rev-vdW-DF2 on r²SCAN+rVV10 geometries run on silicon-rich amorphous SiN:H network in which H makes up 13% of the atoms (Si₅₂N₅₆H₁₆ cell), reaction Si-N + NH3 → Si-NH2 + H-N of one molecule with one Si-N bond, one site selected as typical, initial bond length 1.71 Å, attacked Si linked to 1 H and 3 N, leaving-group N to 3 Si at 115° and 118° to the bond being broken (remark: not checked against measurements; the glass is a bond-switching model; other bonds change too; includes a lasting rearrangement of the glass) finished: reactant complex energy with respect to the isolated molecule and the empty glass = 0.68 eV
rev-vdW-DF2 on r²SCAN+rVV10 geometries run on BPSG (Si₂₈B₆P₄O₇₅ model, Si:B:P = 14:3:2), reaction Si-O + H2 → Si-H + H-O of one molecule with one Si-O bond, single typical site: bond length 1.62 Å, Si under attack with 4 O neighbors, departing O with 2 Si neighbors and a bond angle of 143° (remark: not checked against measurements; the glass is a bond-switching model) finished: reactant complex energy with respect to the isolated molecule and the empty glass = 0.04 eV
rev-vdW-DF2 on r²SCAN+rVV10 geometries run on hydrogenated amorphous SiCN with 39 atomic percent hydrogen (simulated as Si₃₆N₂₂C₂₈H₅₄), reaction Si-H + HCl → Si-Cl + H2 of one molecule with one Si-H bond, at a representative 1.49 Å Si–H bond, with the attacked Si coordinated by 1 H, 2 N and 1 C, and the leaving H by 1 Si (remark: not checked against measurements; the glass is a bond-switching model) finished: reactant complex energy with respect to the isolated molecule and the empty glass = -0.26 eV
PBE0-D3(BJ) on r²SCAN+rVV10 geometries run on amorphous ZrO2, reaction Zr-O + NH3 → Zr-NH2 + H-O of one molecule with one Zr-O bond, at one 2.02 Å bond picked for a low transition state, with the attacked Zr bonded to 6 O, and the leaving O to 3 Zr at angles of 130° and 132° to the bond (remark: not checked against measurements; a learned potential made the glass; other bonds change too; the search is unsure in glasses with a metal) finished: reactant complex energy with respect to the isolated molecule and the empty glass = -0.25 eV
PBE0-D3(BJ) on r²SCAN+rVV10 geometries run on amorphous Si:H at 10 at.% H concentration (cell composition H₁₂Si₁₀₈), reaction Si-H + H2 → Si-H + H2 of one molecule with one Si-H bond, at one 1.5 Å bond picked for a low product, with the attacked Si bonded to 1 H and 3 Si, and the leaving H to 1 Si (remark: not checked against measurements; a learned potential made the glass; some cells of the glass have a lower form; counted from a lower form of the glass) finished: reactant complex energy with respect to the isolated molecule and the empty glass = -0.16 eV
rev-vdW-DF2 on r²SCAN+rVV10 geometries run on Si₃₂C₁₆O₄₈H₃₂ supercell representing OSG (SiCOH) with one CH₂ bridge per three oxygen bridges, reaction Si-C + HF → Si-F + H-C of one molecule with one Si-C bond, one bond chosen for a low TS, 1.85 Å long, coordination 2 O + 2 C at the attacked Si and 2 H + 2 Si at the leaving C, angles to the bond at that C 107°, 108°, 120° (remark: not checked against measurements; the glass is a bond-switching model) finished: reactant complex energy with respect to the isolated molecule and the empty glass = -0.46 eV
r²SCAN+rVV10 run on ZrSiO₄ (amorphous), reaction Zr-O + H2O → Zr-OH + H-O of one molecule with one Zr-O bond, for one 2.09 Å Zr–O bond chosen for its low-energy transition state, attacked Zr coordinated by 5 O, leaving O by 3 Zr, Zr–O–Zr angles 98° and 149° to that bond (remark: not checked against measurements; a learned potential made the glass; other bonds change too; the search is unsure in glasses with a metal) finished: reactant complex energy with respect to the isolated molecule and the empty glass = -1.40 eV
PBE0-D3(BJ) on r²SCAN+rVV10 geometries run on silicon oxycarbide (amorphous, 9 at% C, 0 at% H, model formula Si₄₂C₁₀O₆₄), reaction Si-C + H2O → Si-OH + H-C of one molecule with one Si-C bond, one 1.94 Å bond chosen for a low-energy saddle point, first shell 3 O + 1 C around the attacked Si and 4 Si around the leaving C, whose remaining bonds make angles of 106°, 110° and 114° with that bond (remark: not checked against measurements; the glass is a bond-switching model) finished: reactant complex energy with respect to the isolated molecule and the empty glass = -0.50 eV